Calculated properties

DFT-r2SCAN gives a statistically disordered mixed crystal of Ba0.267Y0.733Si (Cmcm) a ΔH_f of -0.67 eV per atom.

DFT-r2SCAN predicts that a statistically disordered mixed crystal of Er0.5Gd0.5PdSi (Pmmn) has a ΔH_f of -1.03 eV per atom.